Computed values

WC predicts that W₃Rh₅ (Amm2) (remark: doubtful: the average over energy may be far from the value at the Fermi level itself, and can even change the other way) has an electronic density of states near the Fermi level (within about 0.2 eV) of 0.819 states/eV per atom. PBEsol gives SnTiGe₂Te₂ (P4mm) (+1.2% uniaxial strain along [001]) an electronic density of states near the Fermi level (within about 0.2 eV) of 0.438 states/eV per atom, a strain energy of 0.730 meV atom⁻¹ and a σ_uniaxial (tensile > 0) of 0.847 GPa. PBEsol gives Rh₂CuPb (Fm3̄m) an electronic density of states near the Fermi level (within about 0.2 eV) of 0.401 states/eV per atom and a mean magnitude of the group velocity on the Fermi surface of 5.088 10⁵ m/s. OFR2 predicts that La₂AuAg₃ (Pmm2) (at 2 GPa) has an electronic density of states near the Fermi level (within about 0.2 eV) of 0.830 states/eV per atom. AM05 predicts that TaMo₂N (Cmmm) has an electronic density of states near the Fermi level (within about 0.2 eV) of 0.602 states/eV per atom and a mean magnitude of the group velocity on the Fermi surface of 4.271 10⁵ m/s. PBEsol+SOC predicts that Pd5SiAs (P4/mmm) has an electronic density of states near the Fermi level (within about 0.2 eV) of 0.439 states/eV per atom. r2SCAN+SOC predicts that Ag3BiTe4 (I4/mmm) has an electronic density of states near the Fermi level (within about 0.2 eV) of 0.556 states/eV per atom. HISS gives Pt₂Au (I4/mmm) (on the lattice of Pt2Pd) an electronic density of states near the Fermi level (within about 0.2 eV) of 0.762 states/eV per atom and a mean magnitude of the group velocity on the Fermi surface of 5.696 10⁵ m/s. HSE06 gives Co₂GaGe (Fm3̄m) (+1.5% biaxial strain in the (001) plane) an electronic density of states near the Fermi level (within about 0.2 eV) of 0.266 states/eV per atom, a degree of spin polarisation around EF of -19.06 %, a maximum atom-resolved spin moment of 1.099 μB, a strain energy of 4.671 meV atom⁻¹ and an average in-plane stress (tensile positive) of 3.966 GPa. LDA predicts that Ni2AlGa (P4/mmm) (on the lattice of Pd2AlGa) has an electronic density of states near the Fermi level (within about 0.2 eV) of 0.490 states/eV per atom, a mean magnitude of the group velocity on the Fermi surface of 6.253 10⁵ m/s and a maximum atom-resolved spin moment of 0.000 μB. PBEsol gives LaPd₃Au₂ (P6/mmm) (on the lattice of SrPd3Au2) an electronic density of states near the Fermi level (within about 0.2 eV) of 0.414 states/eV per atom, a directionally averaged bare plasma frequency of 4.149 eV, an intraband plasma frequency ωp (E ∥ ab) of 3.286 eV, an intraband plasma energy for polarisation parallel to the c axis of 5.481 eV, a (ρλ)_avg over directions of 16.45 10⁻¹⁶ Ω m² and an in-plane ρ0 × λ (⊥ c) of 21.78 10⁻¹⁶ Ω m². r2SCAN gives VTl₂F₄ (I4/mmm) an electronic density of states near the Fermi level (within about 0.2 eV) of 0.177 states/eV per atom, a degree of spin polarisation around EF of 81.07 % and a maximum atom-resolved spin moment of 2.369 μB.